Simulation summary

PtRhSb2 (No. 164) by DFT-r2SCAN => temperature coefficient of resistivity at room temperature 0.34 % per K, electrical resistivity at 77 K 4.4 uOhm cm, ρ_wire (8 nm, 300 K, best of three axes) 31 uOhm cm, current-weighted electron mean free path at room temperature 5.5 nm, Drude scattering time τ at room temperature 5.9 fs, electronic thermal conductivity κ_e at room temperature estimated using the Wiedemann-Franz law 35 W m⁻¹ K⁻¹
Al2MgSi2 (No. 164) by r2SCAN+SOC (remark: The undoped crystal's own electrons and holes change the coefficient by 10 μV/K or more up to 10²¹ per cm³ at 300 K, up to 10²¹ at 600 K and up to 10²¹ at 900 K, and the second set's often at heavier doping and lower temperature too. Those values, of which some even have their sign reversed, hang on the overlap, and on giving electrons and holes the same relaxation time. r2SCAN can close a real gap. HSE06 gives these bands no gap) => intrinsic S at room temperature (DOS scattering model) -18 μV K⁻¹, intrinsic S at T = 600 K (DOS scattering model) -29 μV K⁻¹, intrinsic S at T = 900 K (DOS scattering model) -34 μV K⁻¹
Sr3SbN (No. 194), n-type carriers by r2SCAN+SOC => peak relaxation-time-normalized power factor at room temperature 9.9 ×10¹⁰ W/(m K² s), peak relaxation-time-normalized power factor at 600 K 26 ×10¹⁰ W/(m K² s), peak relaxation-time-normalized power factor at 900 K 43 ×10¹⁰ W/(m K² s)
ZnC4O4·2H2O (No. 15), n-type carriers by HSE06+SOC (remark: The electrons are so heavy that they may hop rather than move in bands, which the calculation assumes) => peak relaxation-time-normalized power factor at room temperature 11 ×10¹⁰ W/(m K² s), peak relaxation-time-normalized power factor at 600 K 12 ×10¹⁰ W/(m K² s), peak relaxation-time-normalized power factor at 900 K 11 ×10¹⁰ W/(m K² s)